Simulation summary

We ran MACE-MPA-0 (machine-learned potential) on rhombohedral NiAgCu2 [#160] and found that its min. optical phonon freq. at Γ (imag. as negative) is 62.15 cm⁻¹.

We ran SevenNet-l3i5 (machine-learned potential) on rhombohedral InAlO3 [#167] and found that its min. optical phonon freq. at Γ (imag. as negative) is -151.1 cm⁻¹.

When cubic Li2AuGa [#216] is calculated with optB88-vdW, the min. optical phonon freq. at Γ (imag. as negative) is 127.2 cm⁻¹.

When SrTiO3 [P4mm] is calculated with GGA-PBEsol (remark: doubtful), the min. optical phonon freq. at Γ (imag. as negative) is -26.14 cm⁻¹ and the refractive index difference n_e − n_o is -0.030. As measured, SrTiO3 (phase not stated) has a size of the birefringence of 0.0024 (single crystal, fully 18O-substituted, approximate low-temperature maximum, under 1.40 kV/cm along [110], rotating analyzer).